Ba<sub>4</sub>Te<sub>3</sub> in R-3m by r2SCAN => modulus of rigidity (G) 11 GPa, Young modulus 28 GPa
Si<sub>2</sub>O<sub>3</sub>Cl<sub>2</sub> in R-3 by r²SCAN+rVV10 => modulus of rigidity (G) 4 GPa, Young modulus 10 GPa
CsAlF<sub>4</sub> in P4/mbm by r²SCAN+rVV10 => modulus of rigidity (G) 39 GPa, Young modulus 94 GPa
LiIn in Pm-3m by r2SCAN => modulus of rigidity (G) 21 GPa, Young modulus 53 GPa
MnAs2O6 in P63/mcm by r2SCAN => modulus of rigidity (G) 45 GPa, Young modulus 123 GPa
TaNiPt in I4mm by r2SCAN => modulus of rigidity (G) 78 GPa, Young modulus 213 GPa
MgTl2SiP4 in I-42m by r2SCAN => modulus of rigidity (G) 32 GPa, Young modulus 83 GPa
NiHf(BO3)2 in P2/c by r²SCAN+U => modulus of rigidity (G) 88 GPa, Young modulus 226 GPa
Pd7Se4 in P-43m by r2SCAN => modulus of rigidity (G) 15 GPa, Young modulus 43 GPa
CsCu2NbS4 in P2221 by r²SCAN+rVV10 => modulus of rigidity (G) 16 GPa, Young modulus 40 GPa
Ti<sub>3</sub>BeGe<sub>4</sub>Sb<sub>2</sub> in P4/nmm by r2SCAN => modulus of rigidity (G) 87 GPa, Young modulus 207 GPa
BaSi2O5 in Pnma by r²SCAN+rVV10 => modulus of rigidity (G) 37 GPa, Young modulus 93 GPa
ordered NiSe<sub>0.5</sub>S<sub>0.5</sub> in R3m by r2SCAN => modulus of rigidity (G) 57 GPa, Young modulus 136 GPa
LiPrO2 in P21/c by r2SCAN => modulus of rigidity (G) 61 GPa, Young modulus 154 GPa
La<sub>3</sub>SbTe<sub>2</sub> in P-3m1 by r²SCAN+rVV10 => modulus of rigidity (G) 30 GPa, Young modulus 78 GPa
Ni<sub>2</sub>Ir<sub>3</sub>Pt<sub>3</sub> in P4/mmm by r2SCAN => modulus of rigidity (G) 141 GPa, Young modulus 363 GPa